crystal & space group & system & functional & surface energy [J/m²] \\
\hline
SmNi2Ge2 (105) & I4/mmm & no spin & r2SCAN & 1.4 \\
InSbTe3 & R3m & (0001) surface & r2SCAN & 0.1 \\
(10-11)-oriented Zr$_{2}$GeTe surface & P6$_{3}$/mmc & - & r²SCAN+rVV10 & 1.5 \\
Sr3Hg2 & P4/mbm & (111) surface & r2SCAN & 0.5 \\
(10-10)-oriented CaIn$_{2}$Sb$_{2}$ surface & P6$_{3}$/mmc & - & r²SCAN+rVV10 & 0.7 \\
LiMgVO4 & Cmcm & (111) surface & LDA & 1.0 \\
(1-10)-oriented HgTeO$_{3}$ surface & P-1 & - & r2SCAN & 0.3 \\
LaSeI & Pmmn & (001) surface & r2SCAN & 0.0 \\